First-principles data

At the ωB97M-V/SMD//B3LYP-D4 level, the first intermediate in the aqueous cleavage of the Ge-O bond of GeCl3-OGeH3 (a cluster model of GeO2) by F⁻ (3 further explicit waters, etchant at 1 mol/L, associative path; at this point: adduct) shows a Wiberg bond index of the Ge–O bond to the leaving group of 0.72, a q_IAO(central Ge) of 1.31 e, a leaving O atom charge (IAO) of -0.89 e and a Wiberg bond order (WBO) of the new germanium–fluorine bond of 0.48.
At the DFT-HSE06 level, Sn replacing Ge (Sn_Ge) in zinc-blende Ge₀.₅Si₀.₅ (ordered host, defect in charge state 0) shows a separation between the tin atom and each of its 4 nearest silicon atoms of 2.53 Å and a harmonic tin–silicon stretch constant for the 4 closest silicon atoms of 8.2 eV/Å².